Computed values

* CdSnO2 [P4mm, tetragonal]: HSE06 hybrid DFT calculated lowest direct bandgap 1.615 eV